Calculations on WBr₅ adsorbed on the silicon-terminated (112) face of tetragonal WSi₂ already covered with 7.2 hydrogen atoms per square nanometer (slab cell with a surface area of 1.24 nm²) with rev-vdW-DF2 (remark: the layer rearranges into a higher form than its reference, and a lower one may exist) yield a shortest bond from adsorbate W to surface Si of 2.52 Å, a shortest bond from adsorbate Br to surface Si of 2.32 Å and a longest W-Br bond length within the adsorbate of 2.98 Å.